Computed values

MgNb2Ir3 (P4/mmm), neutral niobium-on-magnesium antisite defect (Nb_Mg), 24-atom host supercell, chemical potentials taken from the elemental phases | LDA (remark: doubtful: it includes the strain energy of another functional's geometry) | formation energy -0.16 eV
ReSeTe (F-43m) | r²SCAN+rVV10 | volume 22.3 Å³ per atom
Nb2MoGa2 (P4/mbm) | PET-MAD-S 1.6 (machine-learned potential) | volume 16.2 Å³ per atom
CsCl-type YIn, neutral yttrium-on-indium antisite defect (Y_In), 32-site supercell, μ_Y at the Y-rich limit | r²SCAN+SOC | formation energy 0.00 eV